First-principles data

We ran r2SCAN+SOC on an In atom occupying a Si lattice site in Ga3Ba2Si [Fmmm, #69] (1 in every 4 substituted) and found that its near-Fermi-level density of states (DOS, window half-width ≈ 0.4 eV) is 0.454 states/eV per atom. When Cr2W3MoNb2N4 [I4mm, #107] is calculated with PBEsol+DMFT, the max. long-lived d moment (PM state) is 1.771 Bohr magnetons and the maximum equal-time d-shell moment is 2.463 Bohr magnetons.